According to HSE06, InTe₂ (space group No. 164) (+1% biaxial (101̄0) strain at constant perpendicular cell length) has a computed bandgap of 0.00 eV.
At the HSE06 level, KV₂S₂O (space group No. 123) (+1.6% biaxial strain parallel to (001)) shows a computed bandgap of 0.00 eV.